DFT results

We ran HSE06 hybrid DFT on NbO₇Y₃ (No. 63) (biaxially strained by +0.8% in the (001) plane) and found that its theoretical smallest direct gap is 4.591 eV, its harmonic mean of the directional hole effective masses is 1.819 mₑ, its energy relative to the unstrained structure is 1.430 meV per atom and its average in-plane stress (tensile positive) is 2.222 GPa.

We ran PBEsol0 on CdCs₄H₂Sb₂Zn (No. 6) (under uniaxial strain of -1% in the [001] direction) and found that its theoretical smallest direct gap is 2.570 eV.

We ran evGW@r²SCAN on sulfurous anhydride (SO₂) (No. 41) (2 GPa) and found that its theoretical smallest direct gap is 8.076 eV.

When Hf₃S₂Se₂Te₂ (No. 156) is calculated with HSE12 (remark: doubtful), the theoretical smallest direct gap is 1.028 eV.

When Ge₂SSe₂Sn₂Te (No. 8) (0.5 GPa) is calculated with HSE06 hybrid DFT, the theoretical smallest direct gap is 0.891 eV.

We ran HSE06+D3 on W2SSe2Te (P3m1) (+1.6% biaxial strain in the (0001) plane) and found that its theoretical smallest direct gap is 1.039 eV, its energy relative to the unstrained structure is 7.470 meV per atom and its average in-plane stress (tensile positive) is 3.654 GPa.

When O₄Pb₂Ti (No. 139) is calculated with HSE03, the theoretical smallest direct gap is 2.462 eV.

When BrI₃Mg₄Te₂ (No. 8) is calculated with HISS, the theoretical smallest direct gap is 2.588 eV and the harmonic mean of the directional hole effective masses is 0.414 mₑ.

When O₆Pb₃Se (No. 148) is calculated with HSE06 hybrid DFT, the theoretical smallest direct gap is 3.220 eV and the harmonic mean of the directional hole effective masses is 0.908 mₑ.

When xenon (Xe) (No. 229) is calculated with GW (G0W0@LDA), the theoretical smallest direct gap is 9.436 eV. Experiment gives Xe (solid, Fm-3m) a band gap of 9.27 eV.

When Cl₆NO₂P (No. 12) is calculated with HSE06+D3(BJ), the theoretical smallest direct gap is 2.111 eV.

We ran DD-r²SCANH on As₇InO₁₂ (No. 1) and found that its theoretical smallest direct gap is 4.129 eV.